DFT results

La1 Ru1 Sn1 [C2/m], neutral vacancy on the La sublattice, vs. pure elements, 36 atoms/cell / rev-vdW-DF2 (remark: doubtful: it includes the strain energy of another functional's geometry) / ΔE_f 4.3 eV
Ga1 Ni4 Sb1 Zr2 [P-3m1], neutral vacancy on the Sb sublattice, vs. pure elements, 32 atoms/cell / MACE-MPA-0 (machine-learned potential) / ΔE_f 3.1 eV